| crystal | case | method | remark | result |
|---|---|---|---|---|
| H atom transfer from adsorbed CH3C(CH3)N to the Si-terminated CoSi2(111) surface, leaving CH3C(CH2)N* | - | harmonic transition-state theory on RPBE//rev-vdW-DF2 | - | log10(kf/s⁻¹) at 200 °C -4.1; log10(kf/s⁻¹) at 300 °C -1.3; log10(kf/s⁻¹) at 400 °C 0.7; log10 kb (s⁻¹ per site, unit coverages) at 300 °C 1.0 |
| amorphous HfO2 film surface with an areal OH density of 6.7/nm² | reaction O-[C3H9Si]* + HfCp(NMe2)3 → O-Hf(C5H5)(NMe2)2* + [C3H9Si]NMe2 (HfCp(NMe2)3 = (cyclopentadienyl)tris(dimethylamido)hafnium) at a full inhibitor layer of (dimethylamino)trimethylsilane (bound by SiMe3(NMe2) + H* → SiC3H9* + C2H7N; 2.5 per nm²), less one molecule per cell,, 1.19 nm² cell, gas at 10 Pa | transition-state theory on HSE06-D3(BJ)//r2SCAN+rVV10 | not checked against measurements; from a constrained structure, not a true saddle; one patch of a glass that a learned potential made; the true top may be higher; with estimated vibrations | log10 of the rate constant from the adsorbed state in s⁻¹ at 250 °C -9.3 |
| gaseous Zr(nPr)4 | - | PBE0-D3(BJ) | - | Zr-C internuclear separation (center-ligand) 2.227 Å; IAO atomic charge at the Zr centre 1.44 e; Bader charge of the central Zr atom 2.18 e |
| NbF5 + SiH2Cl2 → NbHF4 + SiHCl2F (gas-phase ligand exchange) | - | r2SCAN-D4//ωB97X-D3(BJ) | not checked against measurements | molar reaction enthalpy ΔrH at T = 298 K 26.2 kJ mol⁻¹ |
| the reaction 2 MoOCl4(g) + 7/2 SiH3N(CH3)2(g) → MoSi2(s) + MoO2Cl2(g) + 3/2 SiCl4(g) + 7/2 CH3NCH2(g) + 7 H2(g) | - | ωB97M(2) with measured sublimation enthalpies and rev-vdW-DF2's formation energy of the solid | the same calculation in ωB97M-V missed its lab check | ΔH_298K for the reaction -2.15 eV |
| SiCO glass without hydrogen (carbon content 9 at.%, represented by Si42C10O64) | reaction Si-C + H2O → Si-OH + H-C of one molecule with one Si-C bond, lowest found in a search over such bonds | PBE0-D3(BJ) on r2SCAN+rVV10 geometries | barely checked against measurements; the glass is a bond-switching model; probably about 0.2 eV too low, to judge by coupled cluster on molecules | relative TS energy ΔETS (w.r.t. the gas-phase reactant and guest-free glass) 0.40 eV |
| CoSb2-type rhodium diphosphide | - | r2SCAN+rVV10//rev-vdW-DF2 | not checked against measurements | ΔGf at T = 200 °C (harmonic, reference states: solid Rh, black P) -0.717 eV per atom; ΔGf at T = 300 °C (harmonic, reference states: solid Rh, black P) -0.711 eV per atom; ΔGf at T = 400 °C (harmonic, reference states: solid Rh, black P) -0.704 eV per atom |
| Si-O bond cleavage in Si(OH)3-OH by HF2⁻ in aqueous solution | no further explicit waters, etchant at 1 mol/L, associative path | ωB97M-V/C-PCM//B3LYP-D4 | this method missed its lab check; the change with temperature is unreliable; with so few waters the separated reactants lie too high, so the etchant seems too reactive | decadic logarithm of the Eyring–Polanyi rate per bond in s⁻¹ at 80 °C with etchant at 1 mol dm⁻³ 7.0 |